First-principles data

Formula  Symmetry  System  Method  Result
Pt2SSe3  Cm  -  r²SCAN  near-Fermi-level density of states (DOS, window half-width ≈ 0.4 eV) 0.150 states/eV per atom
hexagonal BaIrGa2  P63/mmc, no. 194  Zn atom occupying a Ga lattice site (ZnGa), 1 out of 16  SevenNet-0 (machine-learned potential)  substitution energy 0.38 eV